First-principles data

formula & method & remark & log10 of the barrier-crossing rate through the sheet in s⁻¹, guest landed from above, 25 °C & log10 of the barrier-crossing rate through the sheet in s⁻¹, guest landed from above, 400 °C \\
\hline
isolated Cl atom on unsupported monolayer WSe$_{2}$ (1H phase) with one upper-surface Se vacancy & transition-state theory on rev-vdW-DF2 on r²SCAN+rVV10 geometries & not checked against measurements; bonds of the sheet break open; the atom probably desorbs more easily than it passes; rough, by a factor of ten or more; no tunnelling & -99.4 & -37.0 \\